Calculated properties

## Bi3SbSSeTe4 (space group Cm)
r2SCAN+D3(BJ) results
mean distance from Sb to its 6 nearest neighbours: 2.954 Å
mean distance from Bi to its 6 nearest neighbours: 3.108 Å